Computed values

Compound  Case  Method  Remark  Share of the conduction band minimum on layer 2 from the bottom [%]  Share of the conduction band minimum on layer 3 from the bottom [%]
WSe2/MoSe2/WSe2 trilayer with AbA CaC AbA stacking  sites labeled bottom to top, uppercase for anions and lowercase for cations, strained to the same lattice parameter  r2SCAN+rVV10  not checked against measurements  100  0.00